Relaxed structures from a DFT study of an O vacancy holding one H in amorphous In-Ti oxide (In:Ti = 5:1)

They can include metastable forms and reference structures, such as a clean host or a free molecule. Learned potentials proposed many of the starting structures, and made any amorphous part.

A periodic cell (HIn50O94Ti10, charge +1), relaxed in r2SCAN:
155
Lattice="12.7301 0 0 0 12.7301 0 0 0 12.7301" pbc="T T T"
In 0.908 2.371 0.148
In 1.839 5.404 0.198
O 3.823 3.967 0.391
O 4.913 8.87 0.447
In 2.719 8.594 0.453
O 8.57 11.321 0.607
O 12.71 6.24 0.666
Ti 7.098 12.429 0.723
O 5.742 11.33 0.834
O 12.722 0.721 0.93
O 10.312 4.093 1.011
In 12.133 8.161 0.956
In 6.726 7.999 1.055
O 6.077 1.685 1.217
O 8.412 6.561 1.185
In 3.989 2.059 1.334
In 4.844 5.459 1.548
O 2.975 6.617 1.533
O 0.9 3.855 1.647
O 10.356 0.391 1.832
In 8.428 4.497 1.777
In 10.321 10.937 1.871
In 11.793 4.982 2.039
In 4.035 10.939 2.042
O 3.435 0.183 2.09
O 10.704 8.929 2.172
O 6.4 4.255 2.349
O 7.918 9.171 2.295
O 2.556 9.564 2.332
O 7.511 0.034 2.615
Ti 12.184 0.406 2.716
O 8.666 2.531 2.812
O 5.943 7.036 2.796
O 12.362 11.362 2.818
H 10.915 6.442 2.929
In 9.165 7.591 2.923
O 0.604 7.896 3.243
O 3.019 2.728 3.264
Ti 9.244 0.898 3.44
In 6.664 2.149 3.392
In 7.329 10.801 3.518
O 0.784 1.254 3.645
In 2.485 6.682 3.564
O 5.303 10.342 3.552
O 4.295 5.317 3.717
In 1.041 9.986 3.698
In 0.919 3.347 3.819
O 11.535 3.873 3.796
O 8.45 5.534 3.773
O 9.409 11.301 3.821
In 2.832 0.691 3.986
Ti 6.449 5.481 4.091
O 10.96 0.965 4.241
In 5.369 8.43 4.446
O 1.28 5.286 4.494
O 5.068 1.421 4.562
O 2.212 11.476 4.69
In 4.234 3.527 4.816
In 12.061 7.557 4.848
O 3.327 8.105 4.774
O 6.339 3.846 4.906
O 9.838 7.975 4.936
O 8.271 1.148 4.991
In 9.955 4.718 4.977
O 7.306 9.336 5.078
O 12.259 9.68 5.249
In 10.187 10.071 5.343
O 6.207 6.687 5.418
O 11.342 5.958 5.971
O 3.014 0.899 6.09
In 11.371 1.891 6.099
O 0.428 3.01 6.133
O 6.585 11.754 6.13
In 5.018 0.324 6.458
O 10.021 3.406 6.532
O 3.068 3.813 6.461
In 0.575 5.218 6.487
O 0.863 7.393 6.573
Ti 2.149 11.664 6.565
Ti 6.81 9.914 6.739
In 8.334 0.169 6.766
O 8.424 5.74 6.829
In 2.964 7.987 6.789
O 5.12 9.137 6.762
O 8.989 10.895 6.843
Ti 9.449 7.479 7.031
O 1.795 9.957 7.04
O 0.829 0.017 7.218
O 10.657 8.834 7.237
In 1.998 2.161 7.43
O 4.218 6.316 7.366
O 10.382 0.704 7.492
In 6.426 6.325 7.489
O 3.759 11.658 7.539
O 7.814 8.3 7.583
In 12.697 9.134 7.648
O 5.653 4.295 7.892
Ti 3.626 4.724 8.063
O 5.986 1.118 8.161
In 9.438 4.559 8.246
O 1.668 5.143 8.288
O 10.182 6.594 8.471
O 6.409 10.465 8.613
In 9.927 11.156 8.736
O 3.567 2.819 8.846
Ti 6.142 2.846 8.838
In 4.234 10.011 8.764
O 7.973 3.045 8.95
O 2.958 8.286 8.864
O 11.96 10.752 8.89
O 8.325 12.662 8.931
In 12.692 0.042 9.127
O 0.719 2.01 9.069
In 9.582 1.582 9.456
O 10.675 3.428 9.493
O 0.055 8.325 9.636
O 6.621 6.737 9.655
In 1.606 6.843 9.751
In 7.24 8.839 9.789
In 6.474 12.241 9.836
O 3.762 5.227 9.938
O 9.193 9.653 9.903
In 0.036 3.69 10.014
O 10.888 0.107 10.198
In 11.075 7.065 10.311
O 12.651 5.702 10.392
O 4.459 11.582 10.406
O 5.027 8.905 10.486
O 5.659 2.897 10.632
O 1 11.799 10.681
In 4.695 6.86 10.788
In 3.585 3.304 10.94
O 9.618 5.632 10.868
In 12.476 10.064 11.056
O 6.859 10.626 11.278
O 1.619 3.861 11.496
In 2.773 12.291 11.502
O 9.204 1.824 11.64
O 2.653 7.029 11.634
O 6.819 0.429 11.729
O 11.907 2.528 11.721
In 10.092 3.774 11.728
In 7.803 6.15 11.684
O 10.955 8.488 11.845
O 7.789 8.256 11.854
Ti 5.188 10.229 11.892
In 9.231 9.834 11.961
In 7.055 2.41 12.117
O 2.882 1.515 12.208
In 10.914 0.559 12.321
O 7.923 4.179 12.419
O 11.032 11.11 12.439
O 5.79 6.301 12.518
O 3.372 10.699 12.618
O 0.817 9.224 12.657

A periodic cell (HIn50O94Ti10, charge +1), relaxed in HSE06:
155
Lattice="12.7301 0 0 0 12.7301 0 0 0 12.7301" pbc="T T T"
In 0.9 2.377 0.14
In 1.853 5.405 0.198
O 3.825 3.953 0.402
In 2.715 8.594 0.462
O 4.908 8.876 0.456
O 8.557 11.257 0.612
O 12.725 6.242 0.662
Ti 7.106 12.383 0.712
O 5.721 11.34 0.826
O 12.684 0.753 0.921
In 12.104 8.145 0.881
O 10.294 4.081 1.021
In 6.707 7.992 1.068
O 6.059 1.682 1.227
O 8.395 6.549 1.19
In 3.981 2.039 1.343
O 2.974 6.608 1.542
O 0.902 3.857 1.629
In 4.845 5.445 1.552
O 10.345 0.375 1.819
In 8.419 4.49 1.781
In 10.338 10.938 1.857
In 11.793 4.974 2
O 3.453 0.173 2.13
O 10.69 8.92 2.087
In 4.036 10.932 2.054
O 6.407 4.254 2.349
O 7.902 9.116 2.325
O 2.537 9.582 2.326
O 7.522 12.727 2.582
Ti 12.168 0.419 2.703
O 8.639 2.496 2.796
O 5.932 7.022 2.799
O 12.362 11.387 2.796
H 10.905 6.435 2.892
In 9.186 7.575 2.909
O 3.028 2.71 3.272
O 0.625 7.892 3.316
Ti 9.224 0.88 3.412
In 6.653 2.153 3.401
O 5.327 10.313 3.527
In 7.349 10.771 3.487
O 0.775 1.265 3.611
In 2.495 6.693 3.571
O 4.318 5.301 3.714
In 1.02 9.999 3.688
In 0.935 3.35 3.79
O 11.573 3.902 3.769
O 8.455 5.525 3.763
O 9.42 11.268 3.799
In 2.811 0.687 4.002
Ti 6.432 5.478 4.086
O 10.946 0.99 4.205
O 1.375 5.242 4.508
In 5.402 8.424 4.454
O 5.083 1.432 4.594
O 2.184 11.48 4.698
In 4.231 3.526 4.82
O 3.377 8.071 4.788
O 6.331 3.854 4.896
In 10.007 4.769 4.92
In 12.073 7.594 4.907
O 9.846 7.964 4.927
O 8.271 1.096 4.958
O 7.311 9.388 5.106
O 12.236 9.709 5.224
In 10.174 10.054 5.339
O 6.225 6.679 5.413
O 11.397 5.938 5.954
O 3.015 0.889 6.098
In 11.349 1.932 6.054
O 0.425 3.007 6.127
O 6.592 11.775 6.226
In 5.018 0.341 6.49
O 10.001 3.442 6.453
O 3.107 3.781 6.487
In 0.618 5.219 6.462
O 0.873 7.405 6.574
Ti 2.157 11.651 6.569
In 8.377 0.158 6.748
O 8.404 5.776 6.845
In 2.966 7.974 6.785
O 5.141 9.145 6.764
Ti 6.79 9.928 6.761
O 9.066 10.917 6.858
O 1.77 9.961 7.025
Ti 9.415 7.492 7.066
O 10.69 8.772 7.224
O 0.872 12.728 7.264
In 1.987 2.156 7.43
O 4.226 6.309 7.373
O 10.364 0.782 7.469
In 6.406 6.316 7.494
O 3.761 11.631 7.523
O 7.825 8.34 7.59
In 12.704 9.137 7.671
O 5.647 4.284 7.929
Ti 3.623 4.722 8.076
O 5.923 1.134 8.222
In 9.429 4.534 8.174
O 1.718 5.204 8.242
O 10.118 6.579 8.5
O 6.393 10.453 8.642
O 2.951 8.314 8.837
In 4.234 10.014 8.778
In 9.922 11.182 8.772
O 3.502 2.848 8.877
Ti 6.151 2.849 8.864
O 7.971 3.044 8.921
O 11.947 10.748 8.911
O 8.318 12.681 8.919
O 0.672 2.027 9.041
In 12.704 0.041 9.136
In 9.577 1.599 9.446
O 10.639 3.46 9.487
O 6.612 6.767 9.647
O 0.076 8.32 9.637
In 1.636 6.852 9.744
In 7.221 8.844 9.813
In 6.477 12.236 9.845
O 3.775 5.237 9.949
O 9.146 9.702 9.918
In 0.007 3.675 10.031
O 10.889 0.13 10.172
O 12.681 5.692 10.325
In 11.103 7.035 10.284
O 4.447 11.587 10.413
O 4.994 8.901 10.508
O 5.656 2.886 10.647
O 1 11.808 10.69
In 4.718 6.851 10.807
In 3.583 3.319 10.952
O 9.676 5.672 10.995
In 12.486 10.067 11.048
O 6.813 10.628 11.291
O 1.616 3.862 11.504
In 2.772 12.289 11.508
O 9.213 1.823 11.628
O 2.659 7.028 11.639
O 6.86 0.421 11.742
O 11.899 2.547 11.717
In 10.069 3.769 11.738
In 7.839 6.163 11.738
O 10.968 8.494 11.784
O 7.784 8.264 11.871
Ti 5.162 10.226 11.897
In 9.249 9.81 11.962
In 7.036 2.401 12.144
O 2.862 1.504 12.227
In 10.907 0.562 12.303
O 7.914 4.164 12.417
O 11.025 11.119 12.417
O 5.8 6.298 12.53
O 0.814 9.208 12.642
O 3.363 10.7 12.62

A periodic cell (In50O95Ti10), relaxed in r2SCAN:
155
Lattice="12.7301 0 0 0 12.7301 0 0 0 12.7301" pbc="T T T"
In 0.93 2.365 0.1
In 1.83 5.41 0.162
O 3.854 3.946 0.369
In 2.719 8.594 0.455
O 4.918 8.884 0.46
O 8.565 11.268 0.63
O 12.693 6.195 0.659
Ti 7.117 12.412 0.717
O 5.729 11.353 0.814
O 12.714 0.743 0.909
O 10.282 4.069 1.006
In 12.144 8.112 1.011
In 6.718 7.984 1.068
O 6.093 1.668 1.206
O 8.388 6.554 1.182
In 4.011 2.057 1.327
In 4.829 5.447 1.549
O 2.966 6.613 1.508
O 0.974 3.827 1.614
O 10.351 0.387 1.795
In 8.404 4.504 1.776
In 10.353 10.938 1.86
In 11.832 4.861 2.007
In 4.045 10.946 2.027
O 3.429 0.186 2.068
O 10.695 8.935 2.172
O 7.896 9.126 2.337
O 2.573 9.583 2.324
O 6.371 4.229 2.356
O 7.518 0.011 2.6
Ti 12.19 0.415 2.707
O 8.658 2.514 2.767
O 5.897 7.021 2.792
O 12.382 11.369 2.809
In 9.172 7.561 2.95
O 10.898 6.307 3.226
O 0.648 7.922 3.182
O 3.034 2.71 3.269
Ti 9.229 0.88 3.399
In 6.67 2.164 3.409
O 5.305 10.358 3.542
In 7.341 10.786 3.519
O 0.801 1.226 3.641
In 2.484 6.684 3.55
O 4.242 5.302 3.705
In 1.053 9.976 3.701
In 0.98 3.33 3.815
O 11.601 3.641 3.754
O 8.343 5.519 3.791
O 9.414 11.278 3.806
In 2.85 0.668 3.979
Ti 6.434 5.479 4.107
O 10.942 0.895 4.214
In 5.355 8.433 4.42
O 5.068 1.403 4.548
O 1.235 5.305 4.46
In 12.012 7.476 4.716
O 2.22 11.466 4.695
In 4.222 3.524 4.83
In 10.131 4.858 4.765
O 3.319 8.118 4.763
O 8.249 1.145 4.949
O 6.303 3.837 4.925
O 9.745 7.998 5.043
O 7.25 9.342 5.093
O 12.249 9.595 5.221
In 10.198 10.071 5.348
O 6.144 6.691 5.425
In 11.301 2.021 5.959
O 11.399 5.968 6.047
O 3.02 0.917 6.08
O 0.423 3.025 6.142
O 6.581 11.773 6.138
O 9.94 3.527 6.33
In 5.019 0.343 6.458
O 3.03 3.835 6.456
In 0.621 5.239 6.493
O 0.923 7.389 6.604
Ti 2.161 11.666 6.573
Ti 6.773 9.938 6.745
In 8.337 0.214 6.759
In 2.982 8.009 6.792
O 5.079 9.156 6.793
O 8.997 10.951 6.81
O 8.358 5.849 6.891
Ti 9.405 7.54 7.039
O 1.78 9.971 7.046
O 0.863 0.025 7.238
O 10.617 8.921 7.306
O 10.345 0.856 7.418
In 1.969 2.152 7.424
O 4.188 6.315 7.395
In 6.382 6.343 7.502
O 7.789 8.383 7.607
In 12.678 9.107 7.609
O 3.762 11.68 7.551
O 5.64 4.289 7.879
O 6.033 1.131 8.131
In 9.489 4.587 8.108
Ti 3.618 4.704 8.084
O 1.654 5.112 8.337
O 10.18 6.626 8.471
O 6.399 10.492 8.624
In 9.93 11.102 8.704
O 3.553 2.808 8.831
Ti 6.198 2.858 8.81
In 4.232 10.033 8.78
O 8.015 3.073 8.88
O 2.964 8.307 8.877
O 11.97 10.767 8.877
O 8.367 12.659 8.927
In 12.71 0.039 9.132
O 0.745 2.003 9.105
In 9.625 1.616 9.402
O 10.701 3.487 9.419
O 0.047 8.348 9.628
O 6.603 6.757 9.659
In 1.594 6.874 9.735
In 7.233 8.854 9.796
In 6.513 12.252 9.835
O 3.807 5.203 9.945
O 9.19 9.649 9.921
In 0.06 3.729 9.975
O 10.907 0.144 10.175
In 11.072 7.081 10.304
O 12.662 5.731 10.421
O 4.48 11.61 10.408
O 5.025 8.916 10.495
O 5.694 2.865 10.6
O 1.004 11.787 10.692
In 4.692 6.866 10.789
In 3.616 3.285 10.929
O 9.635 5.672 10.921
In 12.477 10.054 11.072
O 6.861 10.634 11.28
O 1.647 3.862 11.465
In 2.783 12.291 11.488
O 9.221 1.86 11.589
O 2.654 7.037 11.613
O 6.882 0.424 11.725
O 11.914 2.572 11.696
In 10.101 3.804 11.706
In 7.801 6.161 11.694
O 7.775 8.265 11.862
O 10.969 8.486 11.865
Ti 5.192 10.233 11.893
In 9.249 9.81 11.976
In 7.075 2.407 12.114
O 2.903 1.51 12.19
In 10.918 0.585 12.293
O 7.906 4.188 12.412
O 11.031 11.13 12.417
O 5.777 6.304 12.522
O 3.366 10.69 12.596
O 0.805 9.193 12.676

A periodic cell (HIn50O94Ti10, charge +1), relaxed in r2SCAN:
155
Lattice="12.7301 0 0 0 12.7301 0 0 0 12.7301" pbc="T T T"
In 0.948 2.451 0.226
O 4.119 3.745 0.295
In 2.692 8.595 0.407
O 12.432 6.281 0.495
O 4.902 8.896 0.492
O 8.566 11.24 0.731
O 5.716 11.383 0.834
Ti 7.135 12.423 0.814
O 0.017 0.765 0.969
In 6.696 7.957 1.025
In 12.084 8.219 0.984
O 10.333 4.108 1.078
O 6.196 1.626 1.227
O 8.386 6.551 1.181
In 4.091 1.933 1.3
In 4.78 5.379 1.416
O 2.887 6.519 1.371
O 0.795 4.002 1.655
In 8.416 4.495 1.782
O 10.373 0.38 1.859
In 10.348 10.923 1.912
In 4.052 10.881 2.048
O 3.428 0.117 2.067
In 11.68 5.188 2.144
O 6.382 4.269 2.313
O 10.689 8.88 2.343
O 2.598 9.491 2.335
O 7.808 9.13 2.351
O 7.537 0.011 2.698
Ti 12.184 0.402 2.74
O 8.677 2.535 2.796
O 5.833 7.033 2.763
O 12.379 11.346 2.871
In 9.035 7.578 2.963
O 0.643 7.875 3.064
O 3.041 2.696 3.183
In 6.687 2.174 3.402
In 2.488 6.673 3.448
Ti 9.248 0.916 3.463
O 0.778 1.297 3.638
O 4.243 5.266 3.642
O 5.292 10.357 3.6
In 7.331 10.797 3.593
In 1.028 3.385 3.712
In 1.059 9.913 3.712
O 8.327 5.593 3.771
In 2.794 0.658 3.939
O 9.43 11.256 3.855
O 11.583 3.84 3.961
Ti 6.259 5.506 4.018
O 10.965 1 4.248
In 11.785 7.394 4.358
O 5.055 1.411 4.484
O 1.339 5.297 4.511
In 5.33 8.443 4.455
H 11.755 4.559 4.614
O 2.19 11.449 4.666
In 4.21 3.472 4.797
O 3.278 8.045 4.782
O 6.302 3.858 4.869
O 8.29 1.203 5.008
O 9.695 7.904 5.076
O 7.284 9.293 5.12
O 12.239 9.384 5.197
In 9.515 4.981 5.319
O 6.127 6.665 5.424
In 10.197 10.059 5.373
O 11.48 5.846 5.761
O 3.004 0.901 6.029
O 6.547 11.745 6.037
In 11.274 2.06 6.06
O 0.415 3.029 6.176
In 5.003 0.343 6.378
O 3.084 3.799 6.455
In 0.678 5.213 6.529
Ti 2.155 11.648 6.549
O 9.954 3.552 6.663
Ti 6.79 9.985 6.731
In 8.222 0.288 6.836
In 3.04 8.021 6.829
O 5.106 9.155 6.776
O 8.926 10.994 6.817
O 8.409 5.836 6.976
O 1.763 9.927 6.967
Ti 9.403 7.643 7.13
O 1.034 7.234 7.221
O 0.861 12.723 7.207
O 10.585 9.021 7.29
In 1.987 2.144 7.408
O 10.32 0.826 7.47
O 4.159 6.28 7.455
In 6.346 6.342 7.499
O 3.759 11.696 7.537
In 12.661 9.106 7.607
O 7.785 8.38 7.657
O 6.272 1.25 7.776
O 5.699 4.295 7.889
Ti 3.651 4.621 8.132
O 1.655 4.859 8.419
O 10.315 6.714 8.448
In 9.493 4.705 8.491
O 6.418 10.528 8.627
In 9.931 11.184 8.685
O 3.658 2.735 8.818
Ti 6.264 2.833 8.758
In 4.275 10.099 8.807
O 11.963 10.792 8.828
O 3.073 8.37 8.906
O 8.056 3.131 9.026
O 8.356 12.713 9.01
In 0.011 0.032 9.127
O 0.843 1.948 9.135
In 9.681 1.637 9.449
O 10.824 3.466 9.517
In 1.542 6.941 9.492
O 6.604 6.746 9.638
O 12.718 8.403 9.67
In 7.239 8.854 9.811
O 9.174 9.727 9.906
In 0.194 3.715 9.974
O 3.897 5.116 9.972
In 6.6 12.191 9.976
O 10.95 0.139 10.207
In 11.12 7.079 10.397
O 5.737 2.63 10.543
O 0.026 5.753 10.475
O 5.079 8.938 10.525
O 4.536 11.645 10.457
O 9.591 5.592 10.735
In 4.632 6.894 10.711
O 1.034 11.739 10.654
In 3.687 3.21 10.954
In 12.448 10.091 11.063
O 6.914 10.581 11.356
O 1.723 3.86 11.53
O 2.588 7.123 11.469
In 2.768 12.284 11.507
O 9.295 1.883 11.639
In 7.763 6.125 11.631
O 11.993 2.577 11.744
O 7.024 0.386 11.812
In 10.201 3.807 11.774
O 7.815 8.214 11.838
O 10.897 8.533 11.884
Ti 5.194 10.232 11.939
In 9.188 9.883 11.962
In 7.131 2.398 12.094
O 2.871 1.479 12.22
In 10.98 0.599 12.326
O 7.95 4.194 12.406
O 5.744 6.327 12.463
O 11.028 11.141 12.469
In 1.547 5.612 12.638
O 3.358 10.667 12.59
O 0.78 9.253 12.686

A periodic cell (HIn50O94Ti10, charge +1), relaxed in HSE06:
155
Lattice="12.7301 0 0 0 12.7301 0 0 0 12.7301" pbc="T T T"
In 0.96 2.422 0.151
O 4.141 3.697 0.292
In 2.709 8.58 0.421
O 12.491 6.316 0.544
O 4.92 8.864 0.519
O 8.541 11.137 0.793
O 5.696 11.373 0.842
In 12.139 8.258 0.931
Ti 7.13 12.37 0.851
O 12.685 0.826 0.965
O 10.295 4.09 1.022
O 8.361 6.429 1.082
In 6.7 7.891 1.06
O 6.201 1.571 1.238
In 4.115 1.889 1.306
In 4.764 5.33 1.434
O 2.882 6.516 1.365
O 0.836 4.009 1.527
In 8.375 4.401 1.751
O 10.349 0.384 1.863
In 10.4 10.971 1.891
In 11.677 5.136 2.027
O 3.457 0.092 2.119
In 4.062 10.857 2.095
O 10.775 8.963 2.241
O 6.372 4.228 2.322
O 2.556 9.518 2.333
O 7.931 8.915 2.383
Ti 12.159 0.478 2.745
O 8.626 2.466 2.749
In 9.291 7.392 2.711
O 7.547 12.657 2.702
O 5.825 6.989 2.772
O 12.404 11.444 2.869
O 0.662 7.874 3.135
O 3.078 2.686 3.156
Ti 9.215 0.895 3.449
In 6.672 2.159 3.483
In 2.528 6.704 3.45
O 5.399 10.234 3.515
In 7.438 10.643 3.471
O 0.777 1.363 3.602
In 1.1 3.436 3.565
O 4.255 5.256 3.617
O 8.31 5.561 3.737
In 1.011 9.958 3.703
O 11.731 3.932 3.781
O 9.47 11.205 3.845
In 2.768 0.675 3.951
Ti 6.297 5.498 3.999
O 10.929 1.091 4.228
In 11.771 7.471 4.379
O 5.019 1.423 4.527
H 11.781 4.622 4.499
O 1.488 5.245 4.495
In 5.406 8.408 4.507
O 2.163 11.467 4.663
In 4.186 3.508 4.801
O 3.351 8.023 4.792
O 6.266 3.862 4.867
O 8.236 1.178 4.971
O 12.133 9.427 5.144
O 7.36 9.377 5.176
In 9.496 5.325 5.386
O 6.164 6.629 5.433
O 9.685 7.736 5.367
In 10.106 10.042 5.431
O 11.613 5.791 5.576
O 2.953 0.899 6.044
In 11.181 2.192 6.036
O 6.481 11.773 6.185
O 0.343 3.065 6.259
In 4.949 0.378 6.425
O 3.082 3.794 6.478
In 0.744 5.208 6.476
Ti 2.117 11.645 6.548
O 9.931 3.743 6.57
O 5.118 9.164 6.747
In 8.178 0.323 6.838
In 3.02 8.036 6.813
Ti 6.753 10.022 6.767
O 1.676 9.93 6.883
O 8.942 11.069 6.855
O 8.364 5.919 7.121
O 1.022 7.242 7.182
O 0.84 12.692 7.24
Ti 9.381 7.732 7.269
O 10.199 0.983 7.418
In 1.939 2.159 7.397
O 10.578 9.12 7.378
O 4.133 6.298 7.495
In 6.301 6.342 7.53
O 3.699 11.678 7.545
In 12.65 9.106 7.648
O 6.27 1.35 7.708
O 7.752 8.457 7.731
O 5.675 4.304 7.928
Ti 3.639 4.617 8.163
O 1.668 4.915 8.419
O 10.392 6.713 8.441
In 9.5 4.72 8.478
O 6.366 10.51 8.683
In 9.919 11.185 8.723
O 3.602 2.76 8.83
Ti 6.288 2.85 8.758
In 4.251 10.119 8.843
O 2.99 8.465 8.854
O 11.961 10.793 8.911
O 8.059 3.161 9.023
O 8.319 12.728 9.022
O 0.831 1.958 9.133
In 0.037 0.036 9.159
In 9.661 1.652 9.418
O 10.819 3.481 9.493
In 1.56 6.948 9.481
O 6.584 6.749 9.675
O 0.003 8.384 9.671
In 7.2 8.848 9.86
In 0.191 3.722 9.96
O 3.921 5.1 9.992
O 9.117 9.775 9.951
In 6.63 12.134 10.042
O 10.944 0.171 10.152
In 11.149 7.052 10.397
O 5.739 2.549 10.522
O 0.057 5.748 10.511
O 4.538 11.635 10.49
O 5.016 8.91 10.556
O 9.597 5.596 10.739
O 1.034 11.771 10.702
In 4.655 6.852 10.77
In 3.706 3.189 10.954
In 12.449 10.103 11.04
O 6.876 10.53 11.4
O 1.746 3.841 11.495
O 2.6 7.107 11.462
In 2.786 12.253 11.535
O 9.305 1.865 11.607
In 7.767 6.095 11.641
O 11.99 2.593 11.707
In 10.17 3.785 11.723
O 7.101 0.329 11.856
O 7.814 8.186 11.863
O 10.921 8.53 11.854
In 9.192 9.841 11.996
Ti 5.172 10.187 11.97
In 7.113 2.337 12.093
O 2.871 1.444 12.242
In 10.975 0.61 12.282
O 7.923 4.133 12.361
O 11.012 11.168 12.434
O 5.745 6.285 12.499
In 1.565 5.589 12.608
O 0.822 9.257 12.629
O 3.368 10.64 12.616

A periodic cell (HIn50O94Ti10, charge +1), relaxed in r2SCAN:
155
Lattice="12.7301 0 0 0 12.7301 0 0 0 12.7301" pbc="T T T"
In 1.682 5.512 0.029
In 0.944 2.418 0.246
O 4.039 3.823 0.329
In 2.766 8.591 0.419
O 12.533 6.22 0.493
O 5.001 8.891 0.487
O 8.603 11.377 0.579
O 5.766 11.386 0.833
Ti 7.139 12.478 0.776
In 12.238 8.176 0.936
O 0.027 0.719 0.976
In 6.864 8.024 0.988
O 10.331 4.211 1.05
O 6.167 1.696 1.249
In 4.051 1.981 1.323
In 4.856 5.426 1.405
O 2.975 6.549 1.426
O 8.578 6.82 1.567
O 0.858 3.959 1.691
H 9.867 8.255 1.748
In 8.483 4.69 1.836
O 10.371 0.397 1.869
In 10.217 10.933 1.916
In 4.082 10.917 2.041
O 3.407 0.135 2.055
O 10.604 8.816 2.098
In 11.755 5.14 2.162
O 6.444 4.386 2.32
O 7.87 9.375 2.312
O 2.662 9.488 2.343
O 7.572 0.061 2.666
Ti 12.18 0.341 2.735
O 8.695 2.599 2.836
O 12.309 11.268 2.83
O 6.084 7.181 2.897
O 0.622 7.882 2.949
O 2.966 2.693 3.204
In 6.707 2.132 3.407
Ti 9.279 0.979 3.464
In 2.457 6.632 3.471
O 4.3 5.307 3.62
In 8.245 7.674 3.563
O 0.755 1.239 3.651
In 1.071 9.89 3.675
O 5.239 10.42 3.664
In 7.269 10.921 3.695
In 0.857 3.358 3.837
In 2.778 0.645 3.946
O 11.485 3.874 3.888
O 9.427 11.248 3.881
O 8.33 5.472 3.959
Ti 6.294 5.389 4.102
In 11.71 7.353 4.25
O 10.977 0.95 4.272
O 5.042 1.345 4.444
In 5.213 8.474 4.484
O 1.326 5.296 4.572
In 4.162 3.45 4.738
O 2.157 11.425 4.672
O 3.192 8.034 4.814
O 6.254 3.749 4.895
O 8.282 1.177 5.016
O 9.702 7.973 5.029
O 7.27 9.175 5.025
In 9.947 4.756 5.097
O 12.258 9.332 5.102
O 6.138 6.648 5.421
In 10.271 10.064 5.377
O 6.608 11.655 5.943
O 3.016 0.847 6.046
O 11.378 6.11 5.984
In 11.358 1.914 6.119
O 0.446 2.998 6.135
In 5.034 0.256 6.331
O 3.157 3.737 6.455
In 0.548 5.242 6.547
Ti 2.151 11.612 6.548
O 10.104 3.475 6.665
Ti 6.885 9.858 6.735
In 8.23 0.225 6.828
O 5.159 9.096 6.752
O 8.925 10.921 6.807
In 3.045 7.957 6.877
O 8.487 5.772 6.955
O 1.789 9.886 7.024
Ti 9.569 7.486 7.084
O 0.843 12.682 7.196
O 1.068 7.204 7.311
O 10.655 8.978 7.26
In 2.033 2.144 7.411
O 4.213 6.237 7.422
O 10.35 0.697 7.492
In 6.444 6.273 7.461
O 3.793 11.625 7.495
O 7.885 8.32 7.582
In 12.694 9.054 7.667
O 6.239 1.133 7.83
O 5.729 4.262 7.898
Ti 3.658 4.61 8.098
In 9.532 4.624 8.405
O 1.66 4.783 8.361
O 10.375 6.673 8.494
O 6.463 10.488 8.563
In 9.972 11.156 8.65
O 3.711 2.715 8.836
Ti 6.24 2.787 8.759
In 4.311 10.061 8.791
O 11.993 10.765 8.868
O 8.052 3.052 8.973
O 3.17 8.272 8.967
O 8.382 12.656 9.004
In 0.027 0.014 9.14
O 0.842 1.932 9.101
In 9.664 1.596 9.472
O 10.806 3.412 9.534
In 1.554 6.869 9.543
O 6.611 6.741 9.599
O 0.043 8.379 9.722
In 7.306 8.841 9.772
O 9.236 9.683 9.87
In 6.6 12.192 9.937
In 0.181 3.671 9.982
O 3.851 5.145 9.951
O 10.965 0.135 10.233
O 12.727 5.699 10.406
In 11.132 7.05 10.429
O 4.564 11.614 10.42
O 5.16 8.939 10.514
O 5.768 2.77 10.573
O 9.576 5.562 10.709
In 4.6 6.931 10.659
O 1.084 11.746 10.655
In 3.689 3.235 10.954
In 12.498 10.09 11.07
O 6.975 10.575 11.312
In 7.675 6.068 11.417
O 1.709 3.828 11.528
O 2.603 7.082 11.531
In 2.823 12.283 11.504
O 9.258 1.892 11.667
O 6.908 0.45 11.783
O 11.977 2.553 11.776
In 10.193 3.81 11.776
O 7.926 8.148 11.809
O 10.963 8.516 11.895
In 9.257 9.895 11.914
Ti 5.258 10.224 11.938
In 7.138 2.461 12.133
O 2.905 1.483 12.219
In 10.973 0.578 12.344
O 5.783 6.37 12.442
O 7.931 4.287 12.476
O 11.057 11.12 12.476
O 3.431 10.663 12.585
O 0.873 9.305 12.683
